DFT results

an O vacancy near the interface of Al2O3 on As-terminated GaAs(001), 2.2 Å into the amorphous Al2O3 from interface 1, the upper As-terminated (001) face of GaAs against Al2O3, at a site bonded to 4 Al | HSE06 (remark: one site in one model; a metastable level; includes a wider rearrangement of the stack; not converged with the cell's size; this method missed its lab check) | trap energy E_T − E_v in GaAs band-edge reference, vertical transition +1 → 0 0.88 eV | E_relax after vertical transition (+1 → 0) 0.64 eV | trap energy E_T − E_v in GaAs band-edge reference, vertical transition 0 → +1 -0.35 eV | E_relax after vertical transition (0 → +1) 0.60 eV | configuration-coordinate difference ΔQ between the +1 and 0 charge states 4.1 amu^½ Å